Calculated properties

When an O atom (bonded to 1 In and 2 Ga; 3.09 Å from the defect) at an O vacancy (charge +2; the missing O was bonded to 1 In and 2 Ga; nearest metals Ga at 1.9 Å, Ga at 2.0 Å, In at 2.4 Å, Ga at 3.3 Å and Ga at 3.5 Å) in reduced-density amorphous InGaZnO4 (ρ = 4.75 g cm⁻³) is calculated with DFT (r2SCAN) (remark: such values missed their lab check; a learned potential made the glass), the ¹⁷O C_Q is 6.13 MHz and the electric-field-gradient (EFG) asymmetry η is 0.29.